Formula & Space group & Case & Method & Remark & Result \\
\hline
K$_2$CdSnS$_4$ & C2, No. 5 & - & PBEsol & - & direction-averaged hole mass m$_h$ (harmonic mean) 0.867 m_e; G$_{VRH}$ 9.85 GPa; Young's modulus E in the Hill approximation 25.87 GPa; ν$_{VRH}$ 0.313; polycrystalline longitudinal sound velocity 3.340 km/s \\
BaPd$_2$Al$_3$ & P6/mmm, No. 191 & nickel-on-palladium substitution, 1 out of 12 & PET-OMat-S (machine-learned potential) & - & ΔE$_{sub}$ 0.92 eV \\
InGa$_4$AlSb$_6$ & Pm, No. 6 & neutral indium-on-gallium antisite (site 1 of 4), 24-atom simulation cell, with respect to the elemental phases & r2SCAN & - & formation energy E$_f$ 0.08 eV \\
Rb$_2$ReI$_6$ & Fm$\bar{3}$m, No. 225 & - & TASK & not the ground state & maximum spin magnetic moment on a single atom 2.852 μB \\
Sc$_2$PdAu & P4/mmm, No. 123 & - & r2SCAN & - & Fermi-surface average of v$_F$ 5.855 10⁵ m/s \\
Hf$_2$TiSe$_2$Te$_4$ & C2/m, No. 12 & 2D form, 1 ML & vdW-DF3-opt2 & - & near-Fermi-level density of states (DOS, window half-width ≈ 0.2 eV) 0.297 states/eV per atom \\
AgCuS & Pnma, No. 62 & (100)-oriented surface, slab thickness = 15.9 Å & r²SCAN+D3(BJ)-ATM & - & conduction band minimum below the vacuum level 2.95 eV \\
Ti$_3$Bi & I4/mcm, No. 140 & (101)-oriented surface, slab thickness = 11.8 Å & HSE06 & - & WF 3.96 eV \\